Relaxed structures from a DFT study of the recoil ejection of O from the surface of initially bare Ru(10-10), then modified (added O: 4.4 per nm²)

They can include metastable forms, forms that only their symmetry keeps from distorting, and reference structures, such as a clean host or a free molecule. Many lattices were held, and may come from another functional. Learned potentials proposed many of the starting structures, and made any amorphous part.

A slab (4 O and 64 Ru atoms), relaxed in r2SCAN with the first 16 atoms held:
68
Lattice="10.788 0 0 0 8.5036 0 0 0 22.7" pbc="T T F"
Ru 0 1.063 2
Ru 2.697 1.063 2
Ru 5.394 1.063 2
Ru 8.091 1.063 2
Ru 0 5.315 2
Ru 2.697 5.315 2
Ru 5.394 5.315 2
Ru 8.091 5.315 2
Ru 1.349 3.189 2.779
Ru 4.045 3.189 2.779
Ru 6.742 3.189 2.779
Ru 9.44 3.189 2.779
Ru 1.349 7.441 2.779
Ru 4.045 7.441 2.779
Ru 6.742 7.441 2.779
Ru 9.44 7.441 2.779
Ru 1.348 1.06 4.27
Ru 4.044 1.067 4.269
Ru 6.742 1.06 4.271
Ru 9.438 1.067 4.269
Ru 1.347 5.32 4.289
Ru 4.047 5.311 4.289
Ru 6.741 5.32 4.289
Ru 9.441 5.311 4.289
Ru 0 3.18 5.059
Ru 2.694 3.186 5.058
Ru 5.394 3.18 5.059
Ru 8.088 3.186 5.058
Ru 5.391 7.447 5.06
Ru 10.785 7.447 5.06
Ru 2.698 7.451 5.059
Ru 8.092 7.451 5.059
Ru 0 1.062 6.685
Ru 2.697 1.061 6.684
Ru 5.394 1.062 6.685
Ru 8.091 1.061 6.684
Ru 0 5.316 6.663
Ru 2.697 5.312 6.664
Ru 5.394 5.316 6.663
Ru 8.091 5.312 6.664
Ru 1.349 3.211 7.367
Ru 6.743 3.211 7.367
Ru 4.045 7.419 7.368
Ru 9.439 7.419 7.368
Ru 4.047 3.169 7.466
Ru 9.44 3.169 7.466
Ru 1.349 7.462 7.462
Ru 6.743 7.462 7.462
Ru 4.045 0.981 8.961
Ru 9.439 0.981 8.961
Ru 1.349 1.148 8.959
Ru 6.743 1.148 8.959
Ru 1.349 5.335 8.982
Ru 4.045 5.294 8.983
Ru 6.743 5.336 8.982
Ru 9.438 5.294 8.983
Ru 2.808 3.215 9.726
Ru 5.287 3.217 9.723
Ru 8.202 3.215 9.726
Ru 10.681 3.217 9.723
Ru 0.112 7.418 9.722
Ru 2.591 7.413 9.719
Ru 5.506 7.418 9.722
Ru 7.985 7.413 9.719
O 1.352 2.238 10.682
O 6.746 2.238 10.682
O 4.044 8.389 10.682
O 9.438 8.389 10.682
